Compound & Space group & Case & Method & Remark & Result & experiment \\
\hline
Al1 Cl3 & - & neutral vacant chlorine site (Va_Cl) in a sheet, 32-atom host supercell & LDA & - & electron affinity 4.29 eV & - \\
Ge3 Sn1 & P3m1 & - & PBE & - & lattice constant a 4.220 Å; lattice constant c 6.969 Å & - \\
Al2 N5 Sc3 & R-3m & neutral vacant aluminum site (Va_Al), 40-atom host supercell & AM05 & doubtful: the moment doesn't fit the electron count, so bands are partly filled on this k-mesh & net spin moment of the cell 1.325 μB; largest spin moment on one atom 0.207 μB & - \\
Pb3SO6 & P21/m & - & optB88-vdW & doubtful: it includes the strain energy of another functional's geometry & formation energy -1.44 eV/atom & formation enthalpy = -1373.1 kJ/mol (298 K) \\
Al1 Cu1 Ru2 (100) & Pmn2_1 & 4.3 Å thick film & PBE & doubtful & density of states within about 0.2 eV of the Fermi level 0.489 states/eV per atom & - \\
Ni1 Pd1 Si4 & R-3m & neutral nickel on the silicon site (Ni_Si) (next to 1 Ni, 3 Pd and 6 Si), 24-atom host supercell & PBEsol & - & density of states within about 0.4 eV of the Fermi level 0.339 states/eV per atom & - \\
pyrite IrO2 (001) & - & 7.3 Å thick film & PBE & - & work function 5.53 eV & - \\
B27 TiSi (010) & - & 7.2 Å thick film & PET-OMat-S (machine-learned potential) & - & surface energy 1.87 J/m2 & - \\
H2 Sr1 & Fm-3m & - & r2SCAN & - & lattice constant a 5.846 Å; density 2.981 g/cm³; mean distance to the nearest neighbour 2.531 Å; shortest distance between two atoms 2.531 Å & H2 Sr1 (distorted PbCl2 type, Pnma): density = 3.27 g/cm³ \\
C2 Nb1 Ta1 (11-20) & P-6m2 & 4.5 Å thick film & PBEsol & - & mean distance to the nearest neighbour 2.096 Å; distance between the film's outermost nuclei 2.803 Å; shortest distance between two atoms 2.044 Å & - \\
Al1 B5 N6 & R3 & neutral vacant nitrogen site (Va_N) (site 1 of 4), 48-atom host supercell & PBE & - & net spin moment of the cell 1 μB; largest spin moment on one atom 0.570 μB & - \\
CaNi2P2 & I4/mmm & (100) surface, 7.7 Å film & PBE & doubtful: it includes the strain energy of another functional's geometry & surface energy 1.17 J/m2 & - \\